Relaxed structures from a DFT study of the etch step (*C)2SiH2 + H(g) → (*C)SiH2• + *CH (H• breaking the Si-C back bond, from the C side; once the site has reacted with 1 H2) on 4H-SiC(0001), with one H on each top Si atom

They can include metastable forms, forms that only their symmetry keeps from distorting, and reference structures, such as a clean host or a free molecule. Many lattices were held, and may come from another functional. Learned potentials proposed many of the starting structures, and made any amorphous part.

A slab (48 C, 27 H and 48 Si atoms, net moment 1 μB), relaxed in r2SCAN+rVV10 with the first 36 atoms held:
123
Lattice="10.6518 0 0 -5.3259 9.2248 0 0 0 25" pbc="T T F"
H 0 0 6
H 5.326 0 6
H 2.663 1.537 6
H 7.989 1.537 6
H 0 3.075 6
H 5.326 3.075 6
H -2.663 4.612 6
H 2.663 4.612 6
H 0 6.15 6
H 5.326 6.15 6
H -2.663 7.687 6
H 2.663 7.687 6
C 0 0 7.098
C 5.326 0 7.098
C 2.663 1.537 7.098
C 7.989 1.537 7.098
C 0 3.075 7.098
C 5.326 3.075 7.098
C -2.663 4.612 7.098
C 2.663 4.612 7.098
C 0 6.15 7.098
C 5.326 6.15 7.098
C -2.663 7.687 7.098
C 2.663 7.687 7.098
Si 3.551 0 7.729
Si 8.877 0 7.729
Si 0.888 1.537 7.729
Si 6.214 1.537 7.729
Si -1.775 3.075 7.729
Si 3.551 3.075 7.729
Si 0.888 4.612 7.729
Si 6.213 4.612 7.729
Si -1.775 6.15 7.729
Si 3.551 6.15 7.729
Si -4.438 7.687 7.729
Si 0.888 7.687 7.729
C 8.876 0.003 9.609
C 0.887 1.538 9.608
C 6.211 1.538 9.612
C -1.778 3.081 9.624
C 3.549 3.075 9.609
C 0.889 4.614 9.611
C 6.217 4.614 9.627
C -1.779 6.148 9.626
C 3.561 6.151 9.623
C -4.438 7.687 9.624
C 0.888 7.689 9.608
C -1.781 9.216 9.623
Si -0.002 0.004 10.238
Si 5.323 -0.001 10.239
Si 2.661 1.537 10.236
Si 7.987 1.538 10.24
Si 0.002 3.075 10.238
Si 5.322 3.075 10.241
Si 2.666 4.613 10.238
Si 0.002 6.153 10.238
Si 2.664 7.691 10.235
Si -2.665 4.618 10.277
Si 5.34 6.151 10.27
Si -2.671 7.676 10.272
C -0.005 0.009 12.117
C 5.322 0.001 12.117
C 2.659 1.539 12.111
C 7.985 1.535 12.117
C 0.006 3.074 12.114
C 5.318 3.074 12.117
C 2.665 4.615 12.116
C 0.006 6.157 12.111
C 2.662 7.695 12.108
C -2.658 4.608 12.193
C 5.346 6.153 12.177
C -2.676 7.67 12.182
Si 4.428 1.535 12.745
Si 1.783 6.158 12.74
Si 4.431 7.705 12.749
Si 1.765 0.014 12.755
Si 7.095 0.002 12.751
Si -0.893 1.547 12.756
Si 1.777 3.079 12.75
Si 7.086 3.056 12.764
Si -0.858 4.615 12.756
Si 4.435 4.611 12.762
Si -0.882 7.689 12.76
Si 7.114 6.122 12.901
C 7.08 0.009 14.641
C 1.743 0.072 14.641
C 4.403 1.53 14.627
C -0.903 1.565 14.65
C 7.012 2.971 14.637
C 1.78 3.097 14.639
C -0.744 4.637 14.622
C 4.425 4.62 14.648
C 1.802 6.177 14.619
C 4.394 7.748 14.622
C -0.882 7.7 14.653
C 7.031 6.252 14.897
H 7.477 3.883 14.992
H -1.769 4.684 14.966
Si -2.657 7.813 15.249
Si 5.314 0.024 15.264
Si 10.629 0.029 15.262
Si 7.977 1.524 15.276
Si 2.651 1.574 15.263
Si 0.019 3.079 15.271
Si 5.266 3.055 15.271
Si 2.649 4.634 15.256
Si 0.055 6.187 15.267
Si 5.196 6.212 15.27
Si 2.641 7.717 15.25
H 2.634 4.639 16.745
Si -3.183 5.641 16.702
H 0.163 6.223 16.748
H 4.977 6.212 16.743
H 2.648 7.706 16.74
H 5.318 0.037 16.754
H 10.632 0.002 16.752
H 7.992 1.513 16.767
H 2.658 1.574 16.753
H 5.186 2.989 16.753
H 0.017 3.068 16.761
H 6.768 4.373 17.023
H -1.75 5.401 16.961
H -3.642 6.648 17.685

A slab (48 C, 27 H and 48 Si atoms, net moment 1 μB), relaxed in r2SCAN+rVV10 with the first 36 atoms held:
123
Lattice="10.6518 0 0 -5.3259 9.2248 0 0 0 25" pbc="T T F"
H 0 0 6
H 5.326 0 6
H 2.663 1.537 6
H 7.989 1.537 6
H 0 3.075 6
H 5.326 3.075 6
H -2.663 4.612 6
H 2.663 4.612 6
H 0 6.15 6
H 5.326 6.15 6
H -2.663 7.687 6
H 2.663 7.687 6
C 0 0 7.098
C 5.326 0 7.098
C 2.663 1.537 7.098
C 7.989 1.537 7.098
C 0 3.075 7.098
C 5.326 3.075 7.098
C -2.663 4.612 7.098
C 2.663 4.612 7.098
C 0 6.15 7.098
C 5.326 6.15 7.098
C -2.663 7.687 7.098
C 2.663 7.687 7.098
Si 3.551 0 7.729
Si 8.877 0 7.729
Si 0.888 1.537 7.729
Si 6.214 1.537 7.729
Si -1.775 3.075 7.729
Si 3.551 3.075 7.729
Si 0.888 4.612 7.729
Si 6.213 4.612 7.729
Si -1.775 6.15 7.729
Si 3.551 6.15 7.729
Si -4.438 7.687 7.729
Si 0.888 7.687 7.729
C 3.552 0.004 9.61
C 8.878 0.002 9.623
C 0.887 1.532 9.618
C 6.214 1.54 9.621
C -1.774 3.073 9.621
C 3.559 3.077 9.621
C 0.887 4.614 9.619
C 6.213 4.609 9.619
C -1.773 6.149 9.619
C 3.547 6.151 9.61
C -4.439 7.689 9.617
C 0.884 7.685 9.621
Si 5.327 0.002 10.243
Si 2.663 1.545 10.241
Si 0.009 3.072 10.235
Si 2.664 4.609 10.242
Si 7.984 4.615 10.241
Si -0.001 6.147 10.241
Si 5.325 6.15 10.236
Si -2.663 7.69 10.236
Si 2.66 7.691 10.241
Si 5.327 9.221 10.25
Si 7.983 1.535 10.255
Si 5.334 3.074 10.255
C 5.315 0 12.126
C 2.672 1.544 12.122
C 7.986 1.544 12.15
C 0.007 3.06 12.13
C -2.652 4.599 12.141
C 2.67 4.624 12.124
C 5.308 6.146 12.112
C -2.655 7.702 12.111
C 2.656 7.684 12.122
C 5.343 3.078 12.16
C -0.004 6.143 12.151
C -5.325 9.223 12.15
Si 1.79 3.083 12.708
Si -0.881 4.579 12.682
Si 7.101 6.146 12.655
Si 1.761 9.22 12.719
Si 1.797 0.021 12.76
Si 4.434 1.535 12.761
Si 9.753 1.538 12.769
Si 7.126 3.083 12.811
Si 4.436 4.623 12.761
Si 1.787 6.151 12.758
Si -0.902 7.703 12.762
Si 4.412 7.679 12.76
H -4.222 7.337 14.022
H -1.866 5.194 14.34
C -3.732 6.47 14.491
C 1.757 3.122 14.596
C 1.73 9.207 14.603
C 1.779 0.067 14.684
C 9.743 1.547 14.682
C 4.422 1.563 14.662
C 7.103 3.048 14.749
C 4.428 4.614 14.666
C -0.949 4.683 14.746
C 1.762 6.155 14.659
C -0.892 7.703 14.671
C 4.379 7.712 14.683
Si 0.031 3.046 15.248
Si 5.311 0.028 15.262
Si 10.644 0.01 15.301
Si 7.952 1.442 15.274
Si 2.648 1.6 15.266
Si 5.303 3.085 15.303
Si 2.647 4.626 15.261
Si 0.026 6.221 15.33
Si 5.263 6.16 15.288
Si 2.617 7.704 15.267
Si -2.649 7.758 15.296
Si 8.149 4.121 15.844
H 7.58 5.281 16.547
H 0.156 3.151 16.722
H 5.345 0.027 16.754
H 10.645 0.005 16.793
H 7.921 1.29 16.754
H 2.639 1.659 16.757
H 5.28 3.096 16.798
H 2.625 4.594 16.753
H 5.338 6.145 16.776
H 0.048 6.21 16.82
H -2.67 7.676 16.783
H 2.574 7.724 16.759
H 8.712 3.297 16.934

A slab (48 C, 27 H and 48 Si atoms, net moment 1 μB), relaxed in r2SCAN+rVV10 with the first 36 atoms held:
123
Lattice="10.6518 0 0 -5.3259 9.2248 0 0 0 25" pbc="T T F"
H 0 0 6
H 5.326 0 6
H 2.663 1.537 6
H 7.989 1.537 6
H 0 3.075 6
H 5.326 3.075 6
H -2.663 4.612 6
H 2.663 4.612 6
H 0 6.15 6
H 5.326 6.15 6
H -2.663 7.687 6
H 2.663 7.687 6
C 0 0 7.098
C 5.326 0 7.098
C 2.663 1.537 7.098
C 7.989 1.537 7.098
C 0 3.075 7.098
C 5.326 3.075 7.098
C -2.663 4.612 7.098
C 2.663 4.612 7.098
C 0 6.15 7.098
C 5.326 6.15 7.098
C -2.663 7.687 7.098
C 2.663 7.687 7.098
Si 3.551 0 7.729
Si 8.877 0 7.729
Si 0.888 1.537 7.729
Si 6.214 1.537 7.729
Si -1.775 3.075 7.729
Si 3.551 3.075 7.729
Si 0.888 4.612 7.729
Si 6.213 4.612 7.729
Si -1.775 6.15 7.729
Si 3.551 6.15 7.729
Si -4.438 7.687 7.729
Si 0.888 7.687 7.729
C 8.877 0 9.608
C 0.887 1.537 9.607
C 6.21 1.538 9.612
C -1.779 3.08 9.622
C 3.548 3.075 9.61
C 0.889 4.615 9.612
C 6.216 4.614 9.626
C -1.778 6.148 9.626
C 3.56 6.15 9.624
C -4.438 7.686 9.624
C 0.889 7.691 9.608
C -1.781 9.216 9.624
Si -0.001 0.004 10.238
Si 5.323 0 10.241
Si 2.661 1.536 10.238
Si 7.988 1.535 10.235
Si 0.003 3.074 10.234
Si 5.32 3.075 10.24
Si 2.664 4.614 10.241
Si 0.004 6.156 10.237
Si 2.664 7.689 10.236
Si -2.667 4.617 10.273
Si 5.339 6.15 10.27
Si -2.671 7.675 10.271
C -0.003 0.009 12.116
C 5.321 0.001 12.121
C 2.66 1.537 12.114
C 7.986 1.53 12.109
C 0.008 3.073 12.107
C 5.314 3.075 12.115
C 2.664 4.616 12.122
C 0.007 6.162 12.11
C 2.663 7.691 12.112
C 7.99 4.606 12.188
C 5.346 6.152 12.177
C -2.677 7.667 12.178
Si 7.096 -0.001 12.749
Si -0.892 1.547 12.75
Si 7.084 3.048 12.746
Si 1.777 3.078 12.75
Si -0.856 4.616 12.74
Si 4.432 7.705 12.749
Si 1.767 0.01 12.758
Si 4.429 1.538 12.753
Si 4.434 4.613 12.766
Si 1.78 6.158 12.751
Si -0.888 7.69 12.765
Si 7.113 6.123 12.898
C 7.08 0.002 14.637
C 1.753 0.056 14.635
C 4.413 1.542 14.641
C -0.902 1.564 14.644
C 7.017 2.956 14.613
C 1.781 3.091 14.638
C -0.736 4.637 14.595
C 1.793 6.177 14.645
C 4.396 7.75 14.621
C 4.422 4.629 14.655
C -0.893 7.704 14.651
H 7.554 3.844 14.919
H -1.759 4.696 14.936
C -3.607 6.246 14.905
Si -0.014 0.031 15.255
Si 5.316 0.022 15.261
Si 7.979 1.514 15.266
Si 2.653 1.568 15.259
Si 0.018 3.081 15.261
Si 5.284 3.077 15.285
Si 2.646 4.628 15.263
Si 0.03 6.187 15.263
Si 5.196 6.217 15.284
Si 2.644 7.717 15.257
Si -2.652 7.809 15.306
Si 7.281 5.291 16.577
H 10.643 0.005 16.746
H 2.649 1.568 16.749
H 2.655 7.722 16.747
H 5.329 0.026 16.751
H 7.988 1.514 16.757
H 5.242 3.024 16.773
H 0.012 3.08 16.752
H -2.186 4.427 16.816
H 2.633 4.621 16.753
H 0.014 6.177 16.754
H 4.97 6.261 16.76
H -2.534 8.02 16.773
H -3.482 6.222 17.717
